Calculated properties

low-density amorphous InGaZnO4 (5.53 g/cm³), O atom (bonded to 1 Ga and 2 Zn; 3.45 Å from the defect) at an O vacancy holding one H (charge +1; as H on metal; the missing O was bonded to 1 Ga and 2 Zn; nearest metals Ga at 1.7 Å, Zn at 2.0 Å, Ga at 3.0 Å, Zn at 3.1 Å and Ga at 3.7 Å); DFT-r2SCAN (remark: such values missed their lab check; a learned potential made the glass); quadrupole coupling C_Q of ¹⁷O -5.52 MHz; field-gradient asymmetry η 0.83